Simulation summary

At the r2SCAN+rVV10 level, Al substituting for Pt in RuPt [P4/nmm] (1 in 16) shows a density of states within about 0.4 eV of the Fermi level of 0.847 states/eV per atom.